Calculated properties

[PBEsol ΔSCF on r2SCAN+rVV10 geometries] clean Rh(111), surface Rh atom (bonded to H and 9 Rh; level with the adsorbate-free surface's top heavy atom; one of 3 alike) beside reacted HCl (split into Cl (on Rh) and H (on Rh)), surface coverage 1.01 nm⁻² (remark: other products may be lower): core-level Rh 3d5/2 binding energy (from the Fermi level, calibrated to one measured line) = 306.79 eV, core-level Rh 3d5/2 binding-energy shift (relative to the substrate's own line) = -0.43 eV